Calculated properties

r2SCAN gives Pd5AuP in No. 123 a volume of 15.4 Å³/atom.
r2SCAN gives ZrRuIr2 in P4/mmm a field gradient Vzz (Zr) of -1.21 ×10²¹ V/m², a field gradient's asymmetry (Zr) of 0.00, a quadrupole coupling size (Zr) of 5.13 MHz and a highest NQR line (Zr) of 1.54 MHz.
r²SCAN+rVV10 predicts that YbSe4Cl6 in P-1 has a nearest neighbours (Se–Se) of 2.34 Å, a nearest neighbours (Se–Cl) of 2.53 Å and a nearest neighbours (Yb–Cl) of 2.58 Å.
r2SCAN gives AgInCr4S8 in F-43m an effective density of valence states at 300 K of 9.9e+20 per cm³, a distance to the next valence band of its spin of 0.00 eV and a distance to the valence top of the other spin of 0.04 eV.
r²SCAN+rVV10 predicts that Rb2AgLuCl6 in No. 225 has a mean Bader charge (Rb) of 0.90 e, a mean Bader charge (Ag) of 0.65 e, a mean Bader charge (Lu) of 2.11 e and a mean Bader charge (Cl) of -0.76 e.
r2SCAN gives BaYCuS3 in P21/m a field gradient Vzz (Cu) of 0.87 ×10²¹ V/m², a field gradient's asymmetry (Cu) of 0.08, a quadrupole coupling size (Cu) of 4.63 MHz and a highest NQR line (Cu) of 2.32 MHz.
r2SCAN gives GaHf4S8 in No. 166 a colour CIELAB (L*) of 58, a colour CIELAB (a*) of 2, a colour CIELAB (b*) of -12 and a colour CIELAB (C*) of 12.
r²SCAN+SOC gives Y3Fe7Ni2 in No. 166 a magnetic anisotropy constant of -0.59 MJ/m³, a magnetic anisotropy energy of -0.076 meV per magnetic atom and a spin magnetisation of 1.01 T.
r²SCAN+rVV10 gives La8GeSe7 in No. 225 a colour CIELAB (L*) of 57, a colour CIELAB (a*) of -6, a colour CIELAB (b*) of 9 and a colour CIELAB (C*) of 11.
r²SCAN+U predicts that CaMn2PuO6 in No. 8 has a field gradient Vzz (Ca) of -2.72 ×10²¹ V/m², a field gradient's asymmetry (Ca) of 0.45, a quadrupole coupling size (Ca) of 2.69 MHz, a highest NQR line (Ca) of 0.563 MHz, a field gradient Vzz (Mn) of -0.61 ×10²¹ V/m² and a field gradient's asymmetry (Mn) of 0.56.
r2SCAN gives Zr6AlSn in P4/mmm a states at Fermi level with spin-orbit coupling of 0.80 per eV per atom.
HSE06 predicts that InSnBr2F in No. 11 has a computed band gap of 2.74 eV.
r2SCAN predicts that Y2PtAuIn4 in No. 38 has an interband ε2 (3 eV) of 14 and an interband ε2 (5 eV) of 6.6.
r2SCAN predicts that the 121Sb Mössbauer spectrum of AlCrSbO6 in P42nm has an isomer shift against InSb (Sb) of 8.15 mm/s, a quadrupole coupling (Sb) of -1.84 mm/s, a field gradient Vzz (Sb) of 4.21 ×10²¹ V/m² and a field gradient's asymmetry (Sb) of 0.41.
r2SCAN gives Mn2Rh3In in No. 65 an elastic constant (C44) of 109 GPa, an elastic constant (C55) of 114 GPa and an elastic constant (C66) of 59.8 GPa.
r2SCAN predicts that Cu3Au2Ga in No. 65 has a states at Fermi level with spin-orbit coupling of 0.30 per eV per atom.